{"formula": "Ca4Se3S", "sg": "P2/c", "xc": "r2SCAN+rVV10", "stiffness coefficient c46 [GPa]": 10.6}
{"formula": "tetragonal Ti4MnFe", "sg": "P4/mmm, #123", "xc": "r2SCAN", "Ti 3d PDOS at E_F (states/eV/Ti atom)": 0.44, "Mn 3d PDOS at E_F (states/eV/Mn atom)": 0.21, "Fe 3d PDOS at E_F (states/eV/Fe atom)": 0.27}
{"formula": "ScAg3In", "sg": "Cmcm", "xc": "r2SCAN", "shear modulus G [GPa]": 24.8, "elastic modulus [GPa]": 68.4, "transverse contraction ratio": 0.38, "mass density [g/cm3]": 8.57, "incompressibility K [GPa]": 96.1, "A^U": 13}
{"formula": "tetragonal BaRh2Sn2", "sg": "P4/nmm, #129", "xc": "r2SCAN", "small-sphere absorption in water over the 400–700 nm range [μm²/μm³]": 28, "small-sphere absorption in water over the 700–1350 nm range [μm²/μm³]": 6.4}
{"formula": "monoclinic CaNiGe2O6", "sg": "P21/c, #14", "xc": "r2SCAN+U", "Ca-site V_zz [×10²¹ V/m²]": -3.66, "η of the EFG at Ca": 0.12, "Ca quadrupolar coupling magnitude [MHz]": 3.62, "highest Ca NQR frequency [MHz]": 0.774, "Ni-site V_zz [×10²¹ V/m²]": 4.27, "η of the EFG at Ni": 0.65}
{"formula": "Cs2Sc2PaS6", "sg": "C2/m", "xc": "r2SCAN+rVV10", "mean atoms-in-molecules (AIM) charge on Cs [e]": 0.82, "mean atoms-in-molecules (AIM) charge on Sc [e]": 1.88, "mean atoms-in-molecules (AIM) charge on Pa [e]": 2.24, "mean atoms-in-molecules (AIM) charge on S [e]": -1.27}
{"formula": "Tl3Th2PuTe6", "sg": "C2/m", "xc": "HSE06", "theoretical band gap [eV]": 0.00}
{"formula": "monoclinic La3Zn3Ga8", "sg": "C2/m, #12", "xc": "r2SCAN", "mean atomic volume [A^3/atom]": 20.1}
{"formula": "MgNiPdO4", "sg": "Imma", "xc": "r2SCAN+U", "electron effective mass [m_0]": 0.97}
{"formula": "Sr(SCN)2", "sg": "C2/c", "xc": "r2SCAN", "mean atoms-in-molecules (AIM) charge on Sr [e]": 1.65, "mean atoms-in-molecules (AIM) charge on C [e]": 0.54, "mean atoms-in-molecules (AIM) charge on N [e]": -1.49, "mean atoms-in-molecules (AIM) charge on S [e]": 0.12}
{"formula": "K2CdSeS", "sg": "P21/m", "xc": "r2SCAN+rVV10", "d_NN(Cd–S) [angstrom]": 2.44, "d_NN(Cd–Se) [angstrom]": 2.72, "d_NN(K–S) [angstrom]": 3.07}
{"formula": "RbEu2F7", "sg": "Cmmm", "case": "151Eu Mössbauer spectrum", "xc": "r2SCAN", "isomer shift (IS) at the Eu site relative to EuF3 [mm/s]": 2.3}